First-principles data

CdHg4Se3Te2 (Imm2) by r²SCAN => formation enthalpy -0.3 eV atom⁻¹
ZrGa2Al (I-4m2) by GGA-PBEsol => formation enthalpy -0.5 eV atom⁻¹